| compound | symmetry | case | method | remark | result |
|---|---|---|---|---|---|
| orthorhombic InAuClBr | Amm2, orthorhombic | - | rev-vdW-DF2 | doubtful | DOS within ~0.2 eV of EF 0.042 states/eV per atom |
| TiVZn6 | P4/mmm | +1.5% uniaxial strain along [110] | GGA-PBEsol | - | DOS within ~0.2 eV of EF 0.660 states/eV per atom |
| Ni3Au3InSn | Pmm2 | - | r²SCAN | - | DOS within ~0.2 eV of EF 0.735 states/eV per atom; DOS spin polarization near EF -39.95 %; maximum atom-resolved spin moment 0.610 μ_B |
| orthorhombic WGeSi | Cmcm, orthorhombic | (010) plane strained biaxially by +2% | RPBE | doubtful | DOS within ~0.2 eV of EF 0.156 states/eV per atom |